Computed values

formula, symmetry, theory, net moment [μB per atom]
H3O4As, No. 4, r2SCAN, 0.00